a parallel bilayer of GaS on H-MoTe2 in AbA BccB stacking (bottom-up stacking notation, uppercase anions, strained into a commensurate 1×1 cell) was studied in rev-vdW-DF2 with spin-orbit coupling (remark: not checked against measurements), where its calculated energy band gap equals 0.93 eV.